Calculated properties

Crystal, Symmetry, Method, Remark, Result
intermetallic VIrSn, No. 216, r2SCAN, signs depend on the cell's orientation, piezoelectric stress coefficient (e14) -2.01 C/m²
4H-SiC, P63mc, r2SCAN, signs depend on the cell's orientation, piezoelectric stress coefficient (e15) 0.01 C/m²; piezoelectric stress coefficient (e31) -0.04 C/m²; piezoelectric stress coefficient (e33) 0.12 C/m²
magnesium indium molybdenum oxide Mg2InMoO6, No. 1, r2SCAN+U and HSE06, signs depend on the cell's orientation, piezoelectric stress coefficient (e31) 0.03 C/m²; piezoelectric stress coefficient (e32) 0.14 C/m²; piezoelectric stress coefficient (e33) -0.12 C/m²; piezoelectric stress coefficient (e34) 0.12 C/m²; piezoelectric stress coefficient (e35) 0.51 C/m²; piezoelectric stress coefficient (e36) -0.32 C/m²
defect chalcopyrite HgIn2Te4, -, r2SCAN+rVV10 and r2SCAN, signs depend on the cell's orientation, piezoelectric stress coefficient (e14) 0.20 C/m²; piezoelectric stress coefficient (e15) -0.01 C/m²; piezoelectric stress coefficient (e31) 0.01 C/m²; piezoelectric stress coefficient (e36) 0.23 C/m²